Simulation summary

| compound | symmetry | method | mean Tl-site bond distance (CN = 3) [angstrom] |
|---|---|---|---|
| La₃Tl₄Sn₂ | C2/m, No. 12 | r2SCAN | 2.982 |